First-principles data

We ran HSE06+D3(BJ) on Zr3S4Te2 [P3m1] and found that its atomic volume is 23.5 Å^3/atom.
We ran PET-OMat-S+D3(BJ) (machine-learned potential) on Sr4Bi2O [#107] and found that its atomic volume is 31.1 Å^3/atom.